Crystal	Method	Remark	Nearest-neighbor Ti–Mo distance in charge state -1 [angstrom]	Bader charge of the Ti atom in charge state -1 [e]	Nearest-neighbor Ti–Mo distance in charge state -2 [angstrom]	Bader charge of the Ti atom in charge state -2 [e]
Ti atom at an interstitial site inside a suspended 2H-MoTe$_2$ monolayer	HSE06 hybrid DFT	such sites, shapes and spins missed their lab check	2.59	1.33	2.64	1.34